Simulation summary

Calculations on monoclinic lutetium orthoniobate (LuNbO4) [P2/c] (300 K) with DFT (r2SCAN) yield a lattice thermal conductivity along the a axis within a single 100 nm grain of 4.0 W/m-K, an intragrain lattice thermal conductivity along b for a grain size of 100 nm of 3.6 W/m-K and a c-axis lattice thermal conductivity of a single 100 nm grain of 4.8 W/m-K.

Calculations on orthorhombic MgZnTe2 [Pna21] (300 K) with r²SCAN+rVV10 yield a lattice thermal conductivity along the a axis within a single 100 nm grain of 3.5 W/m-K, an intragrain lattice thermal conductivity along b for a grain size of 100 nm of 3.5 W/m-K and a c-axis lattice thermal conductivity of a single 100 nm grain of 3.7 W/m-K.

With r²SCAN+U, we obtain for monoclinic Mg5CoO6 [C2/m] (600 K) a lattice thermal conductivity along the a axis within a single 100 nm grain of 8.2 W/m-K, an intragrain lattice thermal conductivity along b for a grain size of 100 nm of 7.2 W/m-K and a c-axis lattice thermal conductivity of a single 100 nm grain of 7.9 W/m-K.

Calculations on monoclinic LiErW2O8 [P2/c] (300 K) with DFT (r2SCAN) yield a lattice thermal conductivity along the a axis within a single 100 nm grain of 2.1 W/m-K, an intragrain lattice thermal conductivity along b for a grain size of 100 nm of 1.1 W/m-K and a c-axis lattice thermal conductivity of a single 100 nm grain of 1.6 W/m-K.

With DFT (r2SCAN), we obtain for Sr10(PO4)6S [P-3] (at 300 K) a lattice thermal conductivity along the a axis within a single 100 nm grain of 0.83 W/m-K, an intragrain lattice thermal conductivity along b for a grain size of 100 nm of 0.83 W/m-K and a c-axis lattice thermal conductivity of a single 100 nm grain of 1.1 W/m-K.

With r²SCAN+U, we obtain for triclinic SrV2(P2O7)2 [P-1] (300 K) a lattice thermal conductivity along the a axis within a single 100 nm grain of 2.6 W/m-K, an intragrain lattice thermal conductivity along b for a grain size of 100 nm of 2.5 W/m-K and a c-axis lattice thermal conductivity of a single 100 nm grain of 2.0 W/m-K.

With DFT (r2SCAN), we obtain for α-silver antimony disulfide [C2/c] (300 K) a lattice thermal conductivity along the a axis within a single 100 nm grain of 0.65 W/m-K, an intragrain lattice thermal conductivity along b for a grain size of 100 nm of 0.47 W/m-K and a c-axis lattice thermal conductivity of a single 100 nm grain of 0.64 W/m-K.

Calculations on monoclinic Ba2Pd(AsO4)2 [C2/m] (600 K) with DFT (r2SCAN) yield a lattice thermal conductivity along the a axis within a single 100 nm grain of 1.1 W/m-K, an intragrain lattice thermal conductivity along b for a grain size of 100 nm of 1.6 W/m-K and a c-axis lattice thermal conductivity of a single 100 nm grain of 1.1 W/m-K.

With r²SCAN+U, we obtain for triclinic Cu2FeAsO6 [P1] (300 K) a lattice thermal conductivity along the a axis within a single 100 nm grain of 4.8 W/m-K, an intragrain lattice thermal conductivity along b for a grain size of 100 nm of 4.6 W/m-K and a c-axis lattice thermal conductivity of a single 100 nm grain of 4.6 W/m-K.

With DFT (r2SCAN), we obtain for orthorhombic MgHf2O5 [Cmcm] (300 K) a lattice thermal conductivity along the a axis within a single 100 nm grain of 7.3 W/m-K, an intragrain lattice thermal conductivity along b for a grain size of 100 nm of 4.4 W/m-K and a c-axis lattice thermal conductivity of a single 100 nm grain of 4.7 W/m-K.

With r²SCAN+rVV10, we obtain for tetragonal gadolinium oxide bromide (GdOBr) [P4/nmm] (300 K) a lattice thermal conductivity along the a axis within a single 100 nm grain of 7.4 W/m-K, an intragrain lattice thermal conductivity along b for a grain size of 100 nm of 7.4 W/m-K and a c-axis lattice thermal conductivity of a single 100 nm grain of 0.97 W/m-K.

Calculations on monoclinic InIrSe3 [C2/m] (600 K) with DFT (r2SCAN) yield a lattice thermal conductivity along the a axis within a single 100 nm grain of 3.0 W/m-K, an intragrain lattice thermal conductivity along b for a grain size of 100 nm of 2.6 W/m-K and a c-axis lattice thermal conductivity of a single 100 nm grain of 1.4 W/m-K.